Simulation summary

When C2H4 adsorbed on the W(110) surface is calculated with detailed balance with unit sticking on optB88-vdW//rev-vdW-DF2 (remark: the same calculation in rev-vdW-DF2 missed its lab check on binding energies), the log10 of the rate constant for desorption in s⁻¹ at 200 °C is -1.3, the log10 of the rate constant for desorption in s⁻¹ at 300 °C is 1.9 and the log10 of the rate constant for desorption in s⁻¹ at 400 °C is 4.1.
We ran HSE06-D3(BJ)//r2SCAN+rVV10 with a ωB97M-V cluster correction on the etch step (*O)3Si(OH) + HF(g) → (*O)3SiF + H2O(g) (HF replacing OH) on a-SiO2 (1.4 free OH nm⁻²) (Si site, reactant r(Si-O) = 1.62, 1.63, 1.65, 1.66 Å, rupture of the 1.62 Å bond, A_cell = 1.45 nm²) (remark: not checked against measurements; one patch of a glass that a learned potential made; one site of one small amorphous model; the surface is metastable, as it has a lower form) and found that its reactant adsorption energy (negative if bound) is -0.41 eV, its ΔE_rxn with reactants and products at infinite separation is -0.37 eV, its energy of the adsorbed products relative to the separated reactants is -0.44 eV and its E_des of the gaseous product is 0.07 eV.
When the surface reaction CCCHCHCHO(ads) + O(ads) → CCCHCCHO(ads) + OH(ads) on Cu(111) is calculated with optB88-vdW//rev-vdW-DF2 (remark: the same calculation in rev-vdW-DF2 missed its lab check), the transition-state energy relative to the separately adsorbed reactants is 0.89 eV.
When gaseous Ti(CF3)(OMe)3 (name: trimethoxo(trifluoromethyl)titanium) is calculated with binary-encounter-Bethe (BEB) theory on Hartree-Fock orbitals with an ωB97M-V threshold (remark: not checked against measurements; Hartree-Fock's electronic state may differ from DFT's), the total electron-impact ionization cross section at 100 eV is 19.3 Å², the total electron-impact ionization cross section at 200 eV is 16.8 Å², the total electron-impact ionization cross section at 500 eV is 10.6 Å² and the total electron-impact ionization cross section at 1000 eV is 6.65 Å².
When an O atom (bonded to 2 Ge at 1.73 to 1.74 Å with an angle of 128°; 4.8 Å into the amorphous GeO2 from the interface) in a stack of GeO2/Ge(001) stack is calculated with hybrid DFT (HSE06) (remark: one small model of the interface), the ground-state IAO charge of O is -0.83 e.
When reacted H2O2 (split into 2 × OH (on Si)) on H-terminated Si(111) (one H per top-layer Si atom) (surface concentration Γ = 0.87 nm⁻²) is calculated with r2SCAN on r2SCAN+rVV10 geometries (remark: other products may be lower), the ΔE_vac (adsorbate-covered minus adsorbate-free surface) is -0.04 eV.
We ran PBE0-D3(BJ)//ωB97X-D3(BJ) on the gas-phase ion-pair formation e⁻ + nPrCOOH → nPr⁺ (rearranged) + HOCO⁻ + e⁻ (parent molecule: butyric acid) (remark: not checked against measurements) and found that its thermochemical threshold E_th(0 K) is 9.83 eV.
When the reaction Si-O + HF → Si-F + H-O of one molecule with one Si-O bond in non-crystalline SiOCN with 11 atom % H (represented by Si40O40N18C10H14) (one typical scissile bond of 1.63 Å, first coordination shell of the attacked Si: 2 O, 1 N, 1 C, of the leaving O: 2 Si subtending 126°) is calculated with PBE0-D3(BJ) on r2SCAN+rVV10 geometries (remark: barely checked against measurements; the glass is a bond-switching model; probably about 0.2 eV too low, to judge by coupled cluster on molecules; the attacked bond doesn't fully break), the reaction barrier measured from the free molecule and the empty glass is 1.26 eV and the E_a (from the molecule's lowest state next to the bond) is 1.96 eV.